DFT results

| compound | space group | theory | remark | compression modulus [GPa] | experiment |
|---|---|---|---|---|---|
| ZnCdSn2O6 | R3 | GGA-PBEsol | - | 148 | - |
| La4O2Se3S | Pmc2_1 | SevenNet-l3i5 (machine-learned potential) | - | 55 | - |
| ScInO3 | C2/m | MACE-MPA-0 (machine-learned potential) | - | 133 | - |
| Cu2GaAlO4 | P-6m2 | MACE-MPA-0 (machine-learned potential) | - | 151 | - |
| Al3GaAs4 | P-43m | GGA-PBEsol | - | 72 | - |
| HfWN2 | P-6m2 | GGA-PBE | - | 300 | - |
| Mg3Zn5Te8 | Cm | PET-MAD-S 1.6 (machine-learned potential) | - | 42 | - |
| SbAs3P4 | P1 | PET-MAD-S 1.6+D3(BJ) (machine-learned potential) | doubtful: it relaxed to a cell whose proportions differ from the given one's by over 8% | 27 | - |
| TiV2W3N6 | Imm2 | MACE-MPA-0 (machine-learned potential) | - | 358 | - |
| CdHg5S6 | P31m | Stillinger-Weber (force field) | - | 67 | - |
| KRb2Bi | F-43m | PBE+D3 | - | 10 | - |
| InGaAl2Sb3As | Pm | PET-OMat-S (machine-learned potential) | - | 48 | - |
| CaZrO3 | Imma | SevenNet-l3i5 (machine-learned potential) | - | 153 | CaZrO3 (GdFeO3-type perovskite, Pnma): bulk modulus = 154 GPa (isothermal, from high-pressure compression) |
| AlIn3N4 | P-43m | PET-OMat-S (machine-learned potential) | - | 135 | - |
| ZnHgIn4S8 | F-43m | GGA-PBE | - | 65 | - |
| BiSbSe3 | R3m | PBE+D3(BJ) | - | 40 | - |
| rock-salt LiH | - | r²SCAN+D4 | - | 36 | bulk modulus = 32 GPa (polycrystal, 298 K, 7Li isotope, Voigt average of single-crystal constants, ultrasound) |
| Hg5Se2Te3 | C2 | Stillinger-Weber (force field) | - | 46 | - |
| Hf5Zr2N7 | Immm | PET-OMat-S (machine-learned potential) | - | 249 | - |
| Ag3Al4 | I4/mmm | SevenNet-l3i5 (machine-learned potential) | - | 91 | - |
| Ta4Nb2CN2 | C2 | PET-OMat-S (machine-learned potential) | - | 258 | - |
| BiSbTe3 | P2/m | PET-OMAD-S+D3(BJ) (machine-learned potential) | - | 45 | - |
| Ga4Al3P7 | R3m | PET-OMAD-S (machine-learned potential) | - | 80 | - |
| In2GaAlSb3As | Cm | PET-OMAD-S (machine-learned potential) | - | 49 | - |